Computed values

compound & method & remark & bond length r(Rh–F) (reactant 1, reacting bond) [Å] & Mayer bond order in reactant 1 of the Rh–F bond involved in the reaction & first reactant's Hirshfeld charge on rhodium [e] \\
\hline
reaction of Rh(NH₂)F₅ with NH₃ to form Rh(NH₂)₂F₄ and HF in the gas phase & ωB97X-D3(BJ) & spin-contaminated & 1.83 & 0.88 & 0.88 \\